- AlBN2 (P3m1), (0001) in-plane biaxial strain of -1.5%: PET-OMAD-S (machine-learned potential) atomic volume 8.0 Å³/atom